chlorinated m-HfO2(-111) with 2.3 terminal Cl and 6.9 bridging Cl per nm², recoil ejection of HfCl from the surface, outward-normal kick to the whole HfCl group incl. shared ligands, 6 Hf-O, 1 Hf-Cl and 1 Cl-Hf bonds to the surface, Hf 2.88 Å below the highest atom, 1.31 nm² cell, 0 K, one trajectory, 15.58 eV recoil, departing fragment = kicked atoms plus ligands that stayed on them, minus any that broke away; r²SCAN molecular dynamics (remark: may be off, as the trajectory didn't conserve energy well); rise of the departing fragment at a time of 344.68 fs 6.51 Å; rise of the departing fragment at a time of 392.68 fs 7.01 Å